DFT results

hydroxyl-covered monoclinic HfO$_2$(001) with a bridging OH density of 7.6 × 10¹⁴ cm⁻², Hf atom (in Cl2Hf; bonded to 2 Cl, and to 3 O of the surface) of the adsorbed product of the step O-H* + O-HfCl3* → (O)2HfCl2* + HCl (earlier: HfCl4 binds at O-H and loses Cl as HCl), coverage 0.95 per nm²
functional: r2SCAN on r2SCAN+rVV10 geometries
remark: the product may have lower forms
ground-state q$_{Bader}$(Hf): 2.47 e
Bader charge on core-ionised Hf, counting the hole's positive charge: 2.57 e
ΔN$_{Bader}$ of the adsorbate (core-hole state minus ground state, overestimates charge transfer): 0.55